GdNi2Zn3 [P6/mmm], (20-21) surface by r2SCAN → work function 3.82 eV
Ba3Ag4Bi4 [Immm] by r2SCAN+rVV10 → bulk modulus 48 GPa